Q: What does DFT (PBEsol) give for orthorhombic Y3Ag3Ga8(001) surface (Immm, #71)?
A: The surface energy is 1.23 J/m2.

Task: estimate the r2SCAN+rVV10 result for rhombohedral Ti3N2(01-15) surface (R-3c, #167).
Answer: surface energy 2.89 J/m2

Task: estimate the DFT (r2SCAN) result for orthorhombic Na2CdSnS4(230) surface (Pmn21, #31).
Answer: surface energy 0.26 J/m2

Task: estimate the DFT (r2SCAN) result for tetragonal Ta4MoFe(116) surface (P4/mmm, #123).
Answer: surface energy 3.05 J/m2

Q: What does DFT (r2SCAN) give for triclinic Gd8Al7MoO24(02-3) surface (P-1, #2)?
A: The surface energy is 1.55 J/m2.

Q: What does r2SCAN+rVV10 give for monoclinic K2WO4(310) surface (C2/m, #12)?
A: The surface energy is 0.44 J/m2.

Q: What does r2SCAN+rVV10 give for tetragonal Hf2In(111) surface (I4/mcm, #140)?
A: The surface energy is 1.81 J/m2.

Q: What does DFT (r2SCAN) give for the (411) surface of CaCu3Ru4O12 (Im-3)?
A: The surface energy is 1.56 J/m2.

Task: estimate the DFT (r2SCAN) result for monoclinic SnGe7Si16S48(10-1) surface (C2, #5).
Answer: surface energy 0.67 J/m2

Q: What does DFT (r2SCAN) give for orthorhombic Ni2GaS3(011) surface (Pnma, #62)?
A: The surface energy is 0.63 J/m2.

Task: estimate the DFT (r2SCAN) result for the (100) surface of Ti2Ni (Fd-3m).
Answer: surface energy 2.14 J/m2

Task: estimate the r2SCAN+U result for ABW-type CsFeSiO4(100) surface.
Answer: surface energy 0.51 J/m2

Task: estimate the DFT (r2SCAN) result for orthorhombic Fe3Pd8(150) surface (Cmmm, #65).
Answer: surface energy 1.91 J/m2

Task: estimate the DFT (r2SCAN) result for the (101) surface of Ba3O2 (I41md).
Answer: surface energy 0.33 J/m2

Q: What does DFT (r2SCAN) give for hexagonal WC(21-30) surface?
A: The surface energy is 4.13 J/m2.
Experiment gives WC (P-6m2) a mean surface energy of 2.8 J/m².

Task: estimate the DFT (r2SCAN) result for monoclinic Cu6Al5(010) surface (Cm, #8).
Answer: surface energy 1.33 J/m2

Task: estimate the r2SCAN+rVV10 result for monoclinic GeC6As2H18Cl4(111) surface (P21/c, #14).
Answer: surface energy 0.15 J/m2

Task: estimate the r2SCAN+rVV10 result for orthorhombic Ba2La2Se5(201) surface (Cmce, #64).
Answer: surface energy 0.72 J/m2

Q: What does r2SCAN+rVV10 give for tetragonal ordered Mg0.2Cd0.8S(101) surface (I-4m2, #119)?
A: The surface energy is 0.71 J/m2.

Task: estimate the r2SCAN+rVV10 result for Bi-II(11-1) surface (remark: perhaps lowered by a distortion).
Answer: surface energy 0.42 J/m2
In the lab, Bi (phase not stated) shows a mean surface energy of 0.55 J/m² (523 K).

Task: estimate the DFT (r2SCAN) result for triclinic BaGa2GeS6(110) surface (P1, #1).
Answer: surface energy 0.47 J/m2

Q: What does DFT (r2SCAN) give for the (101) surface of LuSc3Mn4Si4 (Pm)?
A: The surface energy is 1.57 J/m2.

Task: estimate the r2SCAN+D4 result for monoclinic Bi(TeO3)I(100) surface (P21/c, #14).
Answer: surface energy 0.13 J/m2

Q: What does DFT (r2SCAN) give for orthorhombic HfZr2N(021) surface (Cmc21, #36)?
A: The surface energy is 2.18 J/m2.